| crystal | system | method | remark | gallium-71 quadrupolar coupling C_Q [MHz] |
|---|---|---|---|---|
| a-InGaZnO4 (cooling rate 270 K/ps) | Ga atom (bonded to 4 O; 3.66 Å from the defect) at interstitial H (charge +1; as a hydroxyl; nearest metals Zn at 2.6 Å, In at 2.6 Å, In at 2.7 Å, Ga at 3.4 Å and Ga at 3.4 Å) | LAK on r2SCAN geometries | such values missed their lab check; a learned potential made the glass | 18.3 |